Computed values

| Crystal | Symmetry | Case | Functional | N(E) within ~0.4 eV of E_F [states/eV per atom] |
|---|---|---|---|---|
| BaTi4O6 | P4/mmm | neutral Ti vacancy (4-fold site), 33-atom cell | DFT-r2SCAN | 0.359 |